Compound & Symmetry & Case & Method & Remark & Result \\
\hline
FePt$_3$ & Pmmn & - & r2SCAN+SOC & - & orbital moments (spins along a, Fe) 0.091 μB; orbital moments (spins along b, Fe) 0.084 μB \\
Rb$_2$Cu$_2$TiS$_4$ & P4$_2$/mcm & r²SCAN-relaxed geometry & G0W0@r2SCAN & - & calculated least direct gap 3.25 eV \\
NiTi$_2$S$_4$ & C2/m & - & r2SCAN+SOC & - & orbital moments (spins along [2 0 −1], Ni) 0.054 μB; orbital moments (spins along [2 0 −1], Ti) -0.005 μB \\
YCuO3 & Pbcm & - & r2SCAN+SOC & The undoped crystal's own electrons and holes change the coefficient by 10 μV/K or more up to 10¹⁸ per cm³ at 900 K, and the second set's often at heavier doping and lower temperature too. Those values hang on the gap, and on giving electrons and holes the same relaxation time. r2SCAN usually makes a gap too narrow & undoped conductivity over relaxation time (a, 600 K) 1.9e-05 ×10¹⁸ per Ω m s; undoped conductivity over relaxation time (b, 600 K) 2.4e-05 ×10¹⁸ per Ω m s; undoped conductivity over relaxation time (c, 600 K) 9e-05 ×10¹⁸ per Ω m s \\